{"compound": "Nb-Mo-Ru compound Nb4Mo3Ru2", "space_group": "P-3m1", "system": "(10-10) surface, film 7.7 angstroms in thickness", "method": "MS-PBEl", "remark": "doubtful", "density of states N(E) averaged over approximately E_F ± 0.2 eV [states/eV per atom]": 0.873}